{"formula": "3R-Se2Ta", "xc": "r2SCAN+rVV10", "largest spin moment within a sphere [μB]": 0.40}
{"formula": "K4O5Rh", "sg": "I4, #79", "xc": "r2SCAN", "magnetic moment [μB/atom]": 0.00}